First-principles data

DFT (r2SCAN) predicts that cubic Co21Sn2B6 [Fm-3m] (remark: the crystal is unstable) has an energy given off on taking up solid S of 1.64 eV per S atom.